Task: estimate the r2SCAN+rVV10 result for monoclinic ZrO2, space group P21/c, with Gd on 6.25% and Nb on 6.25% of cation sites (stress-free, one quasi-random Zr28Gd2Nb2O64 cell).
Answer: monoclinic angle 99.0 degrees and volume per cation site 35.21 Å³

Q: What does r2SCAN+rVV10 give for P21/c ZrO2 co-doped with 6.25% Gd and 3.12% Ti on the cation sublattice, charge-compensated by vacancies on 1.56% of O sites (stress-free, one quasi-random Zr29Gd2TiO63 cell)?
A: The monoclinic angle is 99.1 degrees and the volume per cation site is 35.37 Å³.

Q: What does r2SCAN+rVV10 give for Hf0.5Zr0.5O2 with the monoclinic P21/c structure, La acceptors on 6.25% of the cation sublattice, O-site vacancies (1.56%) providing charge compensation (stress-free, one quasi-random Hf15Zr15La2O63 cell)?
A: The monoclinic angle is 98.6 degrees and the volume per cation site is 35.14 Å³.

Task: estimate the r2SCAN+rVV10 result for monoclinic (P21/c) Hf0.5Zr0.5O2 with Ca on 3.12% of the cation sites and compensating vacancies on 1.56% of the O sites (clamped to the polar phase's (001) plane at -3% biaxial strain, in its own lowest orientation, one quasi-random Zr16Hf15CaO63 cell).
Answer: monoclinic angle 97.6 degrees, volume per cation site 33.41 Å³ and mean in-plane stress (positive if tensile) -14.3 GPa

Q: What does r2SCAN+rVV10 give for Ce-doped monoclinic HfO2 (P21/c) with 6.25% of cation sites substituted (clamped to the polar phase's (001) plane at -2% biaxial strain, in its own lowest orientation, one quasi-random Hf30Ce2O64 cell)?
A: The monoclinic angle is 97.9 degrees, the volume per cation site is 33.78 Å³ and the mean in-plane stress (positive if tensile) is -10.0 GPa.

Task: estimate the r2SCAN+rVV10 result for Ti-doped monoclinic Hf0.5Zr0.5O2 (P21/c) with 6.25% of cation sites substituted (clamped to the polar phase's (001) plane at +2% biaxial strain, in its own lowest orientation, one quasi-random Hf15Zr15Ti2O64 cell).
Answer: monoclinic angle 99.6 degrees, volume per cation site 34.52 Å³ and mean in-plane stress (positive if tensile) -0.1 GPa

Q: What does r2SCAN+rVV10 give for baddeleyite-type (P21/c) ZrO2 with Sn substituting 6.25% of the cations and uncompensated vacancies on 1.56% of the O sites (stress-free, one quasi-random Zr30Sn2O63 cell)?
A: The monoclinic angle is 98.6 degrees and the volume per cation site is 35.00 Å³.

Task: estimate the r2SCAN+rVV10 result for monoclinic ZrO2, space group P21/c, with Sc on 6.25% and Nb on 6.25% of cation sites (stress-free, one quasi-random Zr28Sc2Nb2O64 cell).
Answer: monoclinic angle 99.2 degrees and volume per cation site 34.72 Å³

Task: estimate the r2SCAN+rVV10 result for monoclinic ZrO2, space group P21/c, with Ga on 6.25% and Nb on 6.25% of cation sites (stress-free, one quasi-random Zr28Ga2Nb2O64 cell).
Answer: monoclinic angle 98.9 degrees and volume per cation site 34.68 Å³

Q: What does r2SCAN+rVV10 give for Sn-doped monoclinic ZrO2 (P21/c) with 25% of cation sites substituted (stress-free, one quasi-random Zr24Sn8O64 cell)?
A: The monoclinic angle is 97.5 degrees and the volume per cation site is 35.27 Å³.

Task: estimate the r2SCAN+rVV10 result for HfO2 with the monoclinic P21/c crystal structure (clamped to the polar phase's (001) plane at +1% biaxial strain, in its own lowest orientation).
Answer: monoclinic angle 99.1 degrees, volume per cation site 34.41 Å³ and mean in-plane stress (positive if tensile) 3.8 GPa

Q: What does r2SCAN+rVV10 give for Hf0.5Zr0.5O2 with the monoclinic P21/c structure, Fe acceptors on 18.8% of the cation sublattice, O-site vacancies (4.69%) providing charge compensation (stress-free, one quasi-random Hf13Zr13Fe6O61 cell) (remark: an electronic state is unsure)?
A: The monoclinic angle is 99.4 degrees, the volume per cation site is 34.12 Å³ and the net spin moment of the cell (from a start with parallel spins) is 30 μB.

Task: estimate the r2SCAN+rVV10 result for monoclinic ZrO2, space group P21/c, with In on 12.5% and Ta on 12.5% of cation sites (stress-free, one quasi-random Zr24In4Ta4O64 cell).
Answer: monoclinic angle 98.8 degrees and volume per cation site 34.72 Å³

Q: What does r2SCAN+rVV10 give for monoclinic (P21/c) Hf0.5Zr0.5O2 with Tb on 12.5% of the cation sites and compensating vacancies on 3.12% of the O sites (stress-free, one quasi-random Hf14Zr14Tb4O62 cell)?
A: The monoclinic angle is 98.8 degrees and the volume per cation site is 35.41 Å³.

Task: estimate the r2SCAN+rVV10 result for baddeleyite-type (P21/c) ZrO2 with Ge substituting 6.25% of the cations and uncompensated vacancies on 1.56% of the O sites (stress-free, one quasi-random Zr30Ge2O63 cell).
Answer: monoclinic angle 98.8 degrees and volume per cation site 35.02 Å³

Task: estimate the r2SCAN+rVV10 result for P21/c Hf0.5Zr0.5O2 co-doped with 6.25% Gd and 3.12% Ti on the cation sublattice, charge-compensated by vacancies on 1.56% of O sites (stress-free, one quasi-random Zr15Hf14Gd2TiO63 cell).
Answer: monoclinic angle 99.1 degrees and volume per cation site 35.00 Å³